Simulation summary

RPBE gives ZnNiPCl (No. 119) an energy of formation of -0.21 eV per atom.